Computed values

formula	space group	functional	bulk modulus [GPa]
TaMo₃C₄	Pm3̄m, cubic	AM05	360
Ca₃GeAs	Pm3̄m, cubic	MS2	34
PtIr₇Ge₇Si	Cm, monoclinic	MACE-MPA-0 (machine-learned potential)	172
B2 AuY	Pm-3m	MACE-MPA-0 (machine-learned potential)	83